* Nb4VSi3 in C2/c, neutral Si vacancy (next to 8 Nb and 2 Si), 32-atom cell: DFT (r2SCAN) mean radial shift ⟨Δr⟩ of the defect's first neighbours (negative if inward) -0.034 Å, maximum host-atom displacement Δr_max 0.074 Å
* ordered CdSn0.5Ge0.5As2 in I-4, no. 82, neutral V_Cd defect (site 2 of 2), 32-atom cell: DFT (r2SCAN) mean radial shift ⟨Δr⟩ of the defect's first neighbours (negative if inward) -0.262 Å, maximum host-atom displacement Δr_max 0.290 Å
* NbCo2Al3 in P4/mmm, no. 123, neutral Nb_Al defect (8-fold site), 24-atom cell: DFT (r2SCAN) mean radial shift ⟨Δr⟩ of the defect's first neighbours (negative if inward) 0.027 Å, maximum host-atom displacement Δr_max 0.043 Å
* InTeI in C2/m, no. 12, neutral In_Te defect, 36-atom cell: r2SCAN+D3(BJ) mean radial shift ⟨Δr⟩ of the defect's first neighbours (negative if inward) -0.122 Å, maximum host-atom displacement Δr_max 1.101 Å
* RaAg2SnS4 in I222, no. 23, neutral Sn_S defect, 32-atom cell: DFT (r2SCAN) mean radial shift ⟨Δr⟩ of the defect's first neighbours (negative if inward) -0.012 Å, maximum host-atom displacement Δr_max 0.539 Å
* CuMn2Se4 in Fd-3m, neutral Se-on-Cu antisite, 28-atom cell: DFT (r2SCAN) mean radial shift ⟨Δr⟩ of the defect's first neighbours (negative if inward) 0.187 Å, maximum host-atom displacement Δr_max 0.231 Å
* Ge3Sb2Se2Te4 in Cm, no. 8, neutral Sb_Se defect (site 1 of 2), 33-atom cell: r2SCAN+rVV10 mean radial shift ⟨Δr⟩ of the defect's first neighbours (negative if inward) 0.026 Å, maximum host-atom displacement Δr_max 0.062 Å
* MnZnFe4O8 in F-43m, neutral O vacancy (next to 3 Fe and 1 Zn), 28-atom cell: DFT-PBEsol mean radial shift ⟨Δr⟩ of the defect's first neighbours (negative if inward) -0.213 Å, maximum host-atom displacement Δr_max 0.506 Å
* ordered CdSe0.2Te0.8 in I-4m2, no. 119, neutral Se_Te defect (site 2 of 2), 30-atom cell: DFT (r2SCAN) mean radial shift ⟨Δr⟩ of the defect's first neighbours (negative if inward) -0.137 Å, maximum host-atom displacement Δr_max 0.147 Å
* NiCu2Al4 in I4/mmm, no. 139, neutral Al_Ni defect, 28-atom cell: DFT (r2SCAN) mean radial shift ⟨Δr⟩ of the defect's first neighbours (negative if inward) 0.117 Å, maximum host-atom displacement Δr_max 0.141 Å
* ZrNb2MoS8 in P3m1, no. 156, neutral Mo_S defect (site 4 of 8), 36-atom cell: r2SCAN+rVV10 (remark: doubtful: a label or description may not fit the structure that was computed) mean radial shift ⟨Δr⟩ of the defect's first neighbours (negative if inward) -0.067 Å, maximum host-atom displacement Δr_max 0.248 Å
* ScIn2N3 in P3m1, no. 156, neutral Sc_In defect (site 1 of 2), 24-atom cell: hybrid DFT (HSE06) mean radial shift ⟨Δr⟩ of the defect's first neighbours (negative if inward) -0.051 Å, maximum host-atom displacement Δr_max 0.056 Å